Mn2Au3 (I4/mmm)
functional: r2SCAN
formation energy: -0.31 eV/atom

alpha-tungsten(VI) chloride, at 3 GPa
functional: vdW-DF-C09
theoretical smallest direct gap: 1.214 eV

MoCr5AlGa (Pmm2, no. 25)
functional: rSCAN
density of states within about 0.2 eV of the Fermi level: 0.661 states/eV per atom

Cd3BeSSe3 (P3m1)
functional: WC
formation energy: -0.53 eV/atom

Ti2Ge (I4/mcm, no. 140)
functional: SCAN
density of states within about 0.2 eV of the Fermi level: 0.473 states/eV per atom

W3MoS8 (Imm2)
functional: r²SCAN+D3(BJ)
volume: 17.9 Å³/atom

Ti3Zr3VBi2 (P-62m, no. 189)
functional: HSE06
theoretical band gap: 0.00 eV

ZrTiSe4 (C2/m)
functional: r2SCAN
density: 4.983 g/cm³
mean distance to the nearest neighbour: 2.524 Å
lattice constant a: 12.21 Å
lattice constant b: 5.227 Å
lattice constant c: 10.47 Å
β of the conventional cell: 114.8 °

GdZnSi (P-6m2)
functional: HSE06
formation energy: -0.65 eV/atom

B2 calcia, at 6 GPa
functional: r²SCAN50
theoretical smallest direct gap: 8.398 eV
lab value: CaO (NaCl type, Fm-3m) at ambient pressure: smallest direct gap 6.88 eV (single crystal, 2 K, direct gap at X point)

MnHg3S2Te2 (R-3m, no. 166)
functional: PET-OMat-S (machine-learned potential)
formation energy: -0.06 eV/atom

C2H10BN (P21/c, no. 14), at 3 GPa
functional: rVV10
volume: 6.8 Å³/atom

PbH3Br (Cmc21, no. 36)
functional: LDA
lowest optical phonon at the zone centre (negative if imaginary): 23.18 cm⁻¹
mean electronic relative permittivity: 5.293
long-wavelength refractive index (mean over directions): 2.301

Ta3Ru2 (R-3m, no. 166)
functional: MS-B86bl
remark: doubtful: it includes the strain energy of another functional's geometry
formation energy: 0.18 eV/atom

WTe2 (tungsten telluride) (P-6m2, no. 187), -1.5% biaxial strain in the (0001) plane, other dimensions held
functional: r²SCAN+rVV10
hole mass (harmonic mean over directions): 0.621 m_e
energy relative to the unstrained cell: 6.290 meV/atom
mean in-plane stress, positive in tension: -2.583 GPa

Ni5CdAs (P4/mmm, no. 123)
functional: PET-OMat-S (machine-learned potential)
volume: 13.1 Å³/atom